| Formula | Space group | System | Method | Remark | Energy of formation [eV per atom] | measured |
|---|---|---|---|---|---|---|
| trigonal HfZrW2C2 | No. 156 | superlattice with a 2 + 2 repeat | PET-MAD-S 1.6 (machine-learned potential) | - | -0.45 | - |
| trigonal CoNiSSe | No. 156 | superlattice with a 1 + 1 repeat | MACE-MPA-0 (machine-learned potential) | - | -0.21 | - |
| trigonal Ta3Ti3BSi2 | No. 157 | superlattice with a 2 + 2 repeat | PET-OMAD-S (machine-learned potential) | - | -0.65 | - |
| Cs2CdPbBr6 | P4/mmm | 1 + 1 superlattice | r²SCAN | - | -1.58 | - |
| Mg2Cu2SnSb | P-4m2 | 1 + 1 superlattice | r²SCAN | - | -0.27 | - |
| orthorhombic Ga3AlSb2As2 | No. 25 | superlattice with a 2 + 2 repeat | r²SCAN | - | -0.33 | - |
| orthorhombic AgAuO | No. 67 | - | GGA-PBEsol | doubtful | -0.03 | - |
| orthorhombic TaNbAsP | No. 25 | superlattice with a 4 + 4 repeat | SevenNet-0 (machine-learned potential) | - | -0.74 | - |
| trigonal MoWN2 | No. 156 | superlattice with a 4 + 4 repeat | r²SCAN | - | -0.39 | - |
| PdIr | P-3m1 | 4 + 4 superlattice | GGA-PBE | - | 0.07 | - |
| BiFeO3 | R3c | - | r²SCAN | not the ground state; doubtful: it includes the strain energy of another functional's geometry | -1.40 | - |
| C15 CaAl2 | Fd-3m | - | WC | doubtful: it includes the strain energy of another functional's geometry | -0.35 | formation enthalpy = -100 kJ/mol, or -0.346 eV/atom |